DFT results

1. MnRh₂Ga (Fm3̄m): WC density of electronic states g(E) within roughly 0.2 eV on either side of the Fermi level 0.658 states/eV per atom, mean Fermi velocity ⟨v_F⟩ 2.175 10⁵ m/s, DOS spin polarization near E_F 85.10 %, largest local spin magnetic moment μ_spin 3.385 μB
2. MgLa₂Cu₄Si₃ (P4̄m2), Hg_Mg center, 1 in 4: GGA-PBEsol substitution energy 0.14 eV
3. Pt2In3 (P-3m1): v2-sregTM density of electronic states g(E) within roughly 0.4 eV on either side of the Fermi level 0.244 states/eV per atom
4. NiPt₇Al₄ (Pm): GGA-PBEsol mean atomic volume 14.1 Å³/atom
5. Sc₃SbSe₂ (C2/c): r2SCAN+SOC (remark: doubtful: it includes the strain energy of another functional's geometry) E_f -1.58 eV per atom
6. TaO (Pm3̄m), (110) surface, 12.8 Å film: r²SCAN theoretical energy gap 0.00 eV
7. MoSSe (Pnnm), 2D form, 2 layers: rVV10 theoretical E_g^dir 1.447 eV
8. Rh3Sn4 (R-3m), (11-20) surface, 10.2 Å film: GGA-PBEsol density of electronic states g(E) within roughly 0.2 eV on either side of the Fermi level 0.573 states/eV per atom
9. La₂PbCl₂ (P3̄m1), Va_Pb (q = 0) center, 30-atom cell: r2SCAN+D3(BJ) (remark: doubtful) theoretical max. energy gap near E_F 0.327 eV
10. Na₂CrO₄ (I4̄2m): evGW0@r2SCAN theoretical max. energy gap near E_F 7.251 eV, theoretical ε(lowest unoccupied) − ε(highest occupied) 7.251 eV
11. Ag₃Ga₂Al₆ (R3̄m), Nᵢ (q = 0) center, 44-atom cell: r²SCAN density of electronic states g(E) within roughly 0.4 eV on either side of the Fermi level 0.289 states/eV per atom
12. RbKCl₂ (Fm3̄m), (110) surface, 10.8 Å film: GGA-PBEsol conduction band minimum below the vacuum level 1.19 eV
13. ScRh₆Ga₅ (Cmmm), (010) surface, 19.2 Å film: LDA density of electronic states g(E) within roughly 0.2 eV on either side of the Fermi level 0.345 states/eV per atom
14. BaCoF6 (R-3m): HSE theoretical max. energy gap near E_F 2.700 eV, theoretical ε(lowest unoccupied) − ε(highest occupied) 2.700 eV, largest local spin magnetic moment μ_spin 3.610 μB
15. Zr3S2Te4 (P3m1), Se substituting for S (site 1 of 2), 12.5% Se: v2-sregTM (remark: doubtful: the k-mesh, or the interpolation on it, may be too coarse) density of electronic states g(E) within roughly 0.4 eV on either side of the Fermi level 0.243 states/eV per atom
16. MgV₂O₄ (I4₁/amd): r²SCAN (remark: doubtful: the run may have ended in a false, metastable or unconverged electronic or spin state) density of electronic states g(E) within roughly 0.4 eV on either side of the Fermi level 0.448 states/eV per atom
17. NbPt₆In (P4/mmm), Sc_Nb center, 1 in 4: GGA-PBEsol substitution energy -1.70 eV
18. TiPt3Si6 (P3m1), (11-20) surface, 3.8 Å film: v2-sregTM (remark: doubtful: the average over energy may be far from the value at the Fermi level itself, and can even change the other way) density of electronic states g(E) within roughly 0.2 eV on either side of the Fermi level 0.468 states/eV per atom
19. PdNi₂Si₄ (R3̄m), (112̄0) surface, 9.1 Å film: vdW-DF-cx work function φ 4.65 eV
20. Ti₈AlGa₅ (C2/m): r²SCAN mean Al–neighbor distance (12 nearest neighbors) 2.753 Å, mean Ga–neighbor distance (12 nearest neighbors) 2.751 Å
21. TiMo₇ (R3̄m), Va_Ti (q = 0) center, 32-atom cell, Ti-rich: PET-OMat-S (machine-learned potential) formation energy E_f 3.64 eV
22. Ba₃CaSe₄ (Cmmm), As_Se center (next to 5 Ba and 1 Ca), 1 in 16: r²SCAN total spin magnetic moment of the cell 1 μB
23. YbNiGa (Pnma), (001) surface, 11.0 Å film: HSE (remark: doubtful: it includes the strain energy of another functional's geometry) γ_surf 1.10 J/m²
24. FeF₃ (I4₁/amd), Zn_Fe center, 1 in 8: r²SCAN unit cell dimension a 7.303 Å, unit-cell edge length c 10.31 Å, average distance from the impurity site to the 6 nearest atoms 1.999 Å, volumetric strain based on volume per atom -0.524 %